| crystal | symmetry | system | theory | remark | result | lab value |
|---|---|---|---|---|---|---|
| hexagonal BiHg₂ | P6/mmm | - | GGA-PBE | doubtful | density of electronic states g(E) within roughly 0.2 eV on either side of the Fermi level 0.483 states/eV per atom | - |
| rhombohedral FeCO₃ (iron carbonate) | R3̄c | at 5 GPa | GGA-PBEsol | - | density of electronic states g(E) within roughly 0.2 eV on either side of the Fermi level 0.878 states/eV per atom; spin polarisation near the Fermi level -100 %; largest local magnetic moment (spin contribution) 3.576 μ_B | FeCO3 (calcite type, R-3c) at ambient pressure: ordered moment = 5 μB (for Fe, neutron diffraction) |
| rhombohedral ClNPb₂ | R3̄m | - | GGA-PBE | - | density of electronic states g(E) within roughly 0.2 eV on either side of the Fermi level 0.114 states/eV per atom | - |
| orthorhombic AlTh | Cmcm | - | r2SCAN+rVV10 | - | density of electronic states g(E) within roughly 0.2 eV on either side of the Fermi level 0.936 states/eV per atom; mean Fermi speed 3.703 10⁵ m/s | - |
| monoclinic AgCu₂Ir | P2/m | - | GGA-PBE | - | density of electronic states g(E) within roughly 0.2 eV on either side of the Fermi level 0.755 states/eV per atom; mean Fermi speed 3.773 10⁵ m/s | - |
| orthorhombic B₂CSiZn | Pmn2₁ | uniaxially strained by +2.4% along [100], zero transverse strain | GGA-PBEsol | - | density of electronic states g(E) within roughly 0.2 eV on either side of the Fermi level 0.112 states/eV per atom; total energy per atom referenced to zero strain 5.610 meV/atom; σ_uniaxial (tensile > 0) 6.033 GPa | - |
| Pt2Mo-type MoNi₂ | Immm | - | GGA-PBE | - | density of electronic states g(E) within roughly 0.2 eV on either side of the Fermi level 0.742 states/eV per atom; mean Fermi speed 3.734 10⁵ m/s | - |
| tetragonal ZnGeP₂ (zinc germanium phosphide) | I4̄2d | keeping the SnGeP₂ lattice | GGA-PBE | - | density of electronic states g(E) within roughly 0.2 eV on either side of the Fermi level 0.166 states/eV per atom | - |